DFT results

compound; symmetry; case; functional; result
2H-SiC; P63mc; +1.6% biaxial strain in the (11-20) plane; MEAM (force field); "energy difference ΔE with respect to the unstrained lattice 8.405 meV per atom; average of the two in-plane principal stresses (tension taken as positive) 7.942 GPa"
NiAs-type CuSn; -; biaxial ε_∥ = -2.4%, (0001) plane; SevenNet-l3i5 (machine-learned potential); "energy difference ΔE with respect to the unstrained lattice 7.261 meV per atom; average of the two in-plane principal stresses (tension taken as positive) -2.476 GPa"
HP3-silicon disulfide; -; biaxial ε_∥ = -3%, (001) plane; PBE+D3(BJ); "energy difference ΔE with respect to the unstrained lattice 2.928 meV per atom; average of the two in-plane principal stresses (tension taken as positive) -0.777 GPa"
zinc(II) selenide; -; [001] axis strained uniaxially by -2.4%; PET-OMAD-S+D3(BJ) (machine-learned potential); "energy difference ΔE with respect to the unstrained lattice 1.781 meV per atom; σ (uniaxial, tension positive) -1.067 GPa"
Al3BN2P2; P-4m2; [001] axis strained uniaxially by +0.8%; LDA; "energy difference ΔE with respect to the unstrained lattice 0.347 meV per atom; σ (uniaxial, tension positive) 1.148 GPa"
Ge2Si; I41/amd; +3% biaxial strain in the (001) plane, other dimensions held; PET-OMAD-S (machine-learned potential); "energy difference ΔE with respect to the unstrained lattice 18.84 meV per atom; average of the two in-plane principal stresses (tension taken as positive) 4.342 GPa"
hexagonal diamond Si; P63/mmc; +0.5% uniaxial strain along [11-20]; MACE-MPA-0 (machine-learned potential); "energy difference ΔE with respect to the unstrained lattice 0.218 meV per atom; σ (uniaxial, tension positive) 0.677 GPa"
CuAu-ordered AlGaN2; -; biaxial ε_∥ = +0.8%, (001) plane; PET-OMat-S (machine-learned potential); "energy difference ΔE with respect to the unstrained lattice 1.212 meV per atom; average of the two in-plane principal stresses (tension taken as positive) 2.151 GPa"